[PBEsol ΔSCF on r2SCAN+rVV10 geometries] clean Co(0001), surface Co atom (bonded to H and 9 Co, and to Si of the adsorbate; 0.1 Å above the adsorbate-free surface's top heavy atom; one of 3 alike) beside the adsorbed product of the step SiH2* → SiH* + H* (earlier: SiH4 dissociates at its bond to H, then the fragment gives H to the face), coverage 1.19 per nm² (remark: its lab check passed, but had no case like this; its calibration, in a metal, may not carry over; the product may have lower forms; about the mean of a spin-split line): BE(Co 2p3/2) relative to the Fermi edge with single-line experimental calibration = 778.28 eV